Task: estimate the scalar-relativistic Hartree-Fock result for a neutral Ga atom interacting with a neutral Br atom in vacuum (head-on impact, CM-frame energies, lowest electronic state obtained) (remark: not checked against measurements).
Answer: turning-point distance for a collision energy of 1000 eV 0.596 Å and turning-point distance for a collision energy of 3000 eV 0.4143 Å

Task: estimate the scalar-relativistic LDA result for a neutral He atom interacting with a neutral Sc atom in vacuum (head-on impact, CM-frame energies, lowest electronic state obtained) (remark: not checked against measurements).
Answer: turning-point distance for a collision energy of 1 eV 1.595 Å, turning-point distance for a collision energy of 3 eV 1.355 Å, turning-point distance for a collision energy of 10 eV 1.089 Å, turning-point distance for a collision energy of 30 eV 0.823 Å, turning-point distance for a collision energy of 100 eV 0.549 Å and turning-point distance for a collision energy of 300 eV 0.3657 Å

Q: What does scalar-relativistic PBE0 give for an isolated pair of neutral P and Ar atoms (lowest electronic state found, head-on collision, by centre-of-mass energy) (remark: not checked against measurements)?
A: The turning-point distance for a collision energy of 1 eV is 2.440 Å, the turning-point distance for a collision energy of 3 eV is 1.895 Å, the turning-point distance for a collision energy of 10 eV is 1.506 Å, the turning-point distance for a collision energy of 30 eV is 1.236 Å, the turning-point distance for a collision energy of 100 eV is 0.954 Å and the turning-point distance for a collision energy of 300 eV is 0.668 Å.

Q: What does scalar-relativistic PBE0 give for a neutral Ni atom interacting with a neutral Zr atom in vacuum (head-on impact, CM-frame energies, lowest electronic state obtained) (remark: not checked against measurements)?
A: The turning-point distance for a collision energy of 1000 eV is 0.599 Å and the turning-point distance for a collision energy of 3000 eV is 0.4184 Å.

Q: What does scalar-relativistic Hartree-Fock give for a neutral Nb atom interacting with a neutral Rh atom in vacuum (head-on impact, CM-frame energies, lowest electronic state obtained) (remark: not checked against measurements)?
A: The turning-point distance for a collision energy of 3 eV is 1.827 Å, the turning-point distance for a collision energy of 10 eV is 1.573 Å, the turning-point distance for a collision energy of 30 eV is 1.366 Å, the turning-point distance for a collision energy of 100 eV is 1.124 Å, the turning-point distance for a collision energy of 300 eV is 0.908 Å and the turning-point distance for a collision energy of 1000 eV is 0.680 Å.

Q: What does scalar-relativistic r2SCAN give for an isolated pair of neutral V and Lu atoms (lowest electronic state found, head-on collision, by centre-of-mass energy) (remark: not checked against measurements)?
A: The turning-point distance for a collision energy of 300 eV is 0.830 Å, the turning-point distance for a collision energy of 1000 eV is 0.616 Å and the turning-point distance for a collision energy of 3000 eV is 0.4431 Å.

Task: estimate the scalar-relativistic ωB97M-V result for a neutral Cr atom interacting with a neutral Re atom in vacuum (head-on impact, CM-frame energies, lowest electronic state obtained) (remark: not checked against measurements).
Answer: turning-point distance for a collision energy of 300 eV 0.840 Å, turning-point distance for a collision energy of 1000 eV 0.633 Å and turning-point distance for a collision energy of 3000 eV 0.4565 Å

Q: What does scalar-relativistic LDA give for a neutral F atom interacting with a neutral Cr atom in vacuum (head-on impact, CM-frame energies, lowest electronic state obtained) (remark: not checked against measurements)?
A: The turning-point distance for a collision energy of 1000 eV is 0.3858 Å and the turning-point distance for a collision energy of 3000 eV is 0.2392 Å.

Task: estimate the scalar-relativistic CCSD(T) result for a neutral Lu atom interacting with a neutral Ir atom in vacuum (head-on impact, CM-frame energies, lowest electronic state obtained) (remark: not checked against measurements; lacks spin-orbit coupling, which matters here; less sure, as one determinant describes the pair poorly).
Answer: turning-point distance for a collision energy of 10 eV 1.572 Å, turning-point distance for a collision energy of 30 eV 1.412 Å and turning-point distance for a collision energy of 100 eV 1.191 Å

Task: estimate the scalar-relativistic ωB97M-V result for a neutral Sc atom interacting with a neutral Cu atom in vacuum (head-on impact, CM-frame energies, lowest electronic state obtained) (remark: not checked against measurements).
Answer: turning-point distance for a collision energy of 1000 eV 0.514 Å and turning-point distance for a collision energy of 3000 eV 0.3488 Å

Task: estimate the scalar-relativistic MP2 result for a neutral B atom interacting with a neutral Xe atom in vacuum (head-on impact, CM-frame energies, lowest electronic state obtained) (remark: not checked against measurements).
Answer: turning-point distance for a collision energy of 1 eV 2.178 Å, turning-point distance for a collision energy of 3 eV 1.830 Å, turning-point distance for a collision energy of 10 eV 1.493 Å, turning-point distance for a collision energy of 30 eV 1.211 Å, turning-point distance for a collision energy of 100 eV 0.896 Å and turning-point distance for a collision energy of 1000 eV 0.4144 Å

Task: estimate the scalar-relativistic LDA result for a neutral Li atom interacting with a neutral Sb atom in vacuum (head-on impact, CM-frame energies, lowest electronic state obtained) (remark: not checked against measurements).
Answer: turning-point distance for a collision energy of 1 eV 1.773 Å, turning-point distance for a collision energy of 3 eV 1.616 Å, turning-point distance for a collision energy of 10 eV 1.302 Å, turning-point distance for a collision energy of 30 eV 1.023 Å, turning-point distance for a collision energy of 100 eV 0.756 Å and turning-point distance for a collision energy of 300 eV 0.532 Å

Task: estimate the scalar-relativistic r2SCAN result for a neutral Sc atom interacting with a neutral Ga atom in vacuum (head-on impact, CM-frame energies, lowest electronic state obtained) (remark: not checked against measurements).
Answer: turning-point distance for a collision energy of 1000 eV 0.523 Å and turning-point distance for a collision energy of 3000 eV 0.3584 Å

Q: What does scalar-relativistic LDA give for a free pair of neutral platinum atoms (head-on impact, CM-frame energies, lowest electronic state obtained) (remark: not checked against measurements)?
A: The turning-point distance for a collision energy of 300 eV is 1.016 Å, the turning-point distance for a collision energy of 1000 eV is 0.781 Å and the turning-point distance for a collision energy of 3000 eV is 0.591 Å.

Task: estimate the scalar-relativistic r2SCAN result for a neutral Kr atom interacting with a neutral Nb atom in vacuum (head-on impact, CM-frame energies, lowest electronic state obtained) (remark: not checked against measurements).
Answer: turning-point distance for a collision energy of 1 eV 2.272 Å, turning-point distance for a collision energy of 3 eV 2.049 Å, turning-point distance for a collision energy of 10 eV 1.766 Å, turning-point distance for a collision energy of 30 eV 1.482 Å, turning-point distance for a collision energy of 100 eV 1.169 Å and turning-point distance for a collision energy of 300 eV 0.897 Å

Task: estimate the scalar-relativistic PBE0 result for a neutral Cd atom interacting with a neutral Os atom in vacuum (head-on impact, CM-frame energies, lowest electronic state obtained) (remark: not checked against measurements; lacks spin-orbit coupling, which matters here).
Answer: turning-point distance for a collision energy of 1 eV 2.186 Å, turning-point distance for a collision energy of 3 eV 2.031 Å, turning-point distance for a collision energy of 10 eV 1.786 Å, turning-point distance for a collision energy of 30 eV 1.524 Å and turning-point distance for a collision energy of 100 eV 1.230 Å